Computed values

tetragonal barium titanium oxide [P4mm, No. 99] by r2SCAN (remark: doubtful: it includes the strain energy of another functional's geometry) -> relative energy vs. the Amm2 polymorph 0.41 meV per atom